First-principles data

With r2SCAN, we obtain for CoRh2Ga3 in P4/mmm a Co–Ga nearest-neighbor distance of 2.50 Å and a Rh–Ga nearest-neighbor distance of 2.59 Å.
Calculations on Y2CaSe4 in Pnma with r2SCAN+rVV10 yield an Y–Se nearest-neighbor distance of 2.82 Å and a Ca–Se nearest-neighbor distance of 2.97 Å.
With r2SCAN, we obtain for Rh3YSi7 in R-3c a Rh–Si nearest-neighbor distance of 2.43 Å and an Y–Rh nearest-neighbor distance of 3.07 Å.
With r2SCAN, we obtain for GaRu2CaC in Cmcm a Ru–C nearest-neighbor distance of 1.83 Å, a Ru–Ga nearest-neighbor distance of 2.52 Å and a Ca–C nearest-neighbor distance of 2.75 Å.
With r2SCAN, we obtain for RhSbTe in Pca21 a Rh–Sb nearest-neighbor distance of 2.65 Å and a Rh–Te nearest-neighbor distance of 2.69 Å.
Calculations on BaCa2LaAu4 in R-3m with r2SCAN yield a La–Au nearest-neighbor distance of 3.05 Å, a Ca–Au nearest-neighbor distance of 3.10 Å and a Ba–Au nearest-neighbor distance of 3.42 Å.
With r2SCAN, we obtain for BaSnF6 in Cmme a Sn–F nearest-neighbor distance of 1.99 Å and a Ba–F nearest-neighbor distance of 2.58 Å.
With r2SCAN+U, we obtain for MnRaF5 in P2_12_12_1 a Mn–F nearest-neighbor distance of 1.84 Å and a Ra–F nearest-neighbor distance of 2.71 Å.